Computed values

Task: estimate the r2SCAN with half a core hole result for an O atom (neighbours Ga at 1.90 Å (which has 4 O), Ga at 1.95 Å (4 O), Zn at 2.09 Å (4 O), In at 2.31 Å (4 O); 2.86 Å from the defect) at an O vacancy (charge +2; the missing O was bonded to 1 In and 2 Ga; nearest metals In at 2.1 Å, Ga at 2.6 Å, Ga at 2.6 Å, In at 3.3 Å and Zn at 3.4 Å) in underdense amorphous InGaZnO$_4$ of density 5.53 g/cm³ (broadened by 1 eV, energy scale aligned to the experimental peak of ZnO) (remark: such values missed their lab check; a learned potential made the glass).
Answer: photon energy at which the O K-edge absorption cross section first reaches 0.25 Mb 532.66 eV, center of gravity of the O K-edge absorption from 528 to 548 eV 538.89 eV, oxygen K-edge absorption peak energy (1st of 3 peaks) 534.6 eV, O K-edge XAS peak position (peak 2 of 3) 536.8 eV and photon energy at the 3rd of 3 O K-edge absorption maxima 542.8 eV